| Compound | Space group | System | Method | Remark | Result |
|---|---|---|---|---|---|
| Ga₆NiCa | No. 123 | - | MACE-MPA-0 (machine-learned potential) | - | ΔE_f -0.37 eV per atom |
| Ta₂ZrMoSi₂ | No. 42 | - | PBEsol+DMFT | - | maximum dynamically screened moment of a d shell in the paramagnetic state 0.148 μ_B; highest instantaneous on-site magnetic moment of the d electrons 1.776 μ_B; effective mass enhancement 1.050 |
| Zn₂RhBa | No. 166 | - | GGA-PBEsol | - | ΔE_f -0.29 eV per atom |
| AgFr₄Br₃ | No. 65 | - | r²SCANh | - | atomic volume 53.2 A^3/atom |
| InMnAgS₃ | No. 1 | (001) plane strained biaxially by +2%, remaining dimensions unchanged | r²SCAN | - | frequency of the highest optical mode at Γ in the computed cell 325.5 cm^-1; maximum spin magnetic moment on a single atom 4.340 μ_B; E_strained − E_unstrained 7.239 meV per atom; mean in-plane stress σ_∥ (positive = tensile) 2.378 GPa |
| Al₄NAs₃ | No. 38 | ε_biax = +3% in the (010) plane | r²SCAN-L | doubtful: the average over energy may be far from the value at the Fermi level itself, and can even change the other way | near-Fermi-level density of states (DOS, window half-width ≈ 0.2 eV) 0.099 states/eV per atom |
| PtTi₂ScN | No. 140 | - | r²SCAN | - | room-temperature resistivity 37.1 μΩ-cm |
| CuCrSe2 | R3m | at 10 GPa | r²SCAN | - | magnetic moment 0.75 μB per atom |
| Hg₂CdTe₂Se | No. 36 | - | GAM | - | bulk elastic modulus 29 GPa |
| AuLaS₂ | No. 11 | +3.6% strain applied along the [100] axis | HSE06 | - | theoretical smallest valence-to-conduction band gap at the same k-point 2.309 eV |
| ordered Hg₀.₂Zn₀.₈Te | No. 160 | at 1 GPa | GGA-PBEsol | - | atomic volume 28.6 A^3/atom |
| NiFe₂Mn₂ | No. 107 | under uniaxial strain of +1% in the [001] direction, other dimensions fixed | HSE06 | - | magnetic moment 3.11 μB per atom |